{"formula": "hexagonal Ru", "sg": "P6_3/mmc", "case": "Sn impurity on the (0001) surface, Sn adsorbed at a terrace fcc site, unreconstructed stepped (01-19) surface with the A step (close-packed, square microfacet), 10.5 Å mean terrace width, A/B steps alternating, 1 Sn every 8.1 Å along the step direction", "xc": "DFT (PBEsol)", "height relative to the unrelaxed terrace [Å]": 2.17, "shortest tin-ruthenium distance [Å]": 2.69}
{"formula": "cubic Cu", "sg": "Fm-3m", "case": "Sn impurity on the (111) surface, unreconstructed stepped (332) surface, 11.7 Å wide terraces, close-packed B steps with triangular microfacets, one first-layer Cu at the terrace center replaced by Sn every 7.6 Å parallel to the step", "xc": "DFT (PBEsol)", "height relative to the unrelaxed terrace [Å]": 0.52, "shortest tin-copper distance [Å]": 2.62}